formula & symmetry & functional & result \\
\hline
K4Np3HfS8 & R-3m & r²SCAN+rVV10 & Np-projected spin moment magnitude from a calculation with spin-orbit coupling 3.50 μB; Hf-projected spin moment magnitude from a calculation with spin-orbit coupling 0.20 μB \\
tetragonal Bi2ZnTi4 & #140 & DFT (r2SCAN) & Ti-projected spin moment magnitude from a calculation with spin-orbit coupling 0.92 μB; net spin magnetisation including spin-orbit coupling 4.89 μB per formula unit \\
monoclinic AmB2F8 & #12 & DFT (r2SCAN) & Am-projected spin moment magnitude from a calculation with spin-orbit coupling 6.31 μB; net spin magnetisation including spin-orbit coupling 6.87 μB per formula unit \\
hexagonal YbK3Si2O7 & #193 & DFT (r2SCAN) & Yb-projected spin moment magnitude from a calculation with spin-orbit coupling 0.88 μB \\